trigonal PbPtWO6 in P312, trigonal by DFT-LDA => lowest optical phonon frequency at Γ (imaginary shown as negative) 61.88 cm^-1, average ε∞ 7.061, static refractive index n(0) averaged over directions 2.657
tetragonal Be2SSe in P-4m2, tetragonal, uniaxially strained by +0.8% along [110] by PBEsol+D3(BJ) => theoretical Eg (direct) 2.449 eV
orthorhombic Cs2CaTe2 in Ibam, orthorhombic by GGA-PBEsol => E_form -1.3 eV atom⁻¹
trigonal Sn2Ge5Si in P3m1, trigonal, uniaxially strained by -1.5% along [0001] by HSE => theoretical E_gap 0.0 eV
LiCd2AlO4 in I-42m by TASK (remark: doubtful) => mh* (harmonic average over directions) 2.816 m_0
orthorhombic SiSSe in Ima2, orthorhombic, at 4 GPa by GLLB-SC => theoretical Eg (direct) 3.884 eV
orthorhombic Sc2NiAs in Amm2, orthorhombic, under biaxial strain of -2% in the (001) plane by r²SCAN => a 3.759 Å, b 3.631 Å, c 10.08 Å, ρ 5.395 g/cm3, mean distance to the closest neighbouring atom 2.582 Å, shortest Sc nearest-neighbour distance 2.673 Å
tetragonal LaIrGe2Sn in I4mm, tetragonal by rev-vdW-DF2 => average DOS within approximately ±0.2 eV of the Fermi level 0.353 states/eV per atom, G_VRH 32.81 GPa, Hill-averaged Young's modulus 87.93 GPa, elastic stiffness coefficient c11 150.0 GPa, elastic stiffness coefficient c12 68.12 GPa, elastic stiffness coefficient c13 62.34 GPa
tetragonal BaCa2PSb in P4mm, tetragonal by vdW-DF3-opt2 => E_form -1.1 eV atom⁻¹
tetragonal Ti4MoCo3 in P4/mmm, tetragonal by PET-OMat-S (machine-learned potential) => elastic stiffness coefficient c44 47.60 GPa, Voigt-Reuss-Hill Poisson ratio ν_VRH 0.353, longitudinal wave speed cL in a polycrystal 5.763 km/s, isotropic aggregate VS 2.746 km/s, θD from the mean sound velocity 382.9 K
orthorhombic Y4AsBiSb2 in Cmmm, orthorhombic by LAK (remark: doubtful: it includes the strain energy of another functional's geometry) => mixing enthalpy with respect to Cmmm Y4AsSb3 and Cmmm Y4AsBi3 -7.696 meV per atom
Ni3Zn3Ga in R-3m by r²SCAN (remark: doubtful) => average DOS within approximately ±0.2 eV of the Fermi level 0.330 states/eV per atom
FeGaGe in F-43m by vdW-DF-cx (remark: without LO-TO splitting) => maximum zone-center phonon frequency (no LO-TO splitting) 234 cm^-1
hexagonal CaHgO2 in P6_3/mmc, hexagonal by vdW-DF2 => E_form -2.0 eV atom⁻¹
hexagonal-diamond Ge in P6_3/mmc, hexagonal, uniaxially strained by +2% along [1-100] by vdW-DF3-opt2 => strain energy per atom 3.043 meV per atom, applied uniaxial stress (σ > 0 for tension) 2.229 GPa
MgIn2O4 in Cmcm by r2SCAN0 => volume per atom 11 A^3/atom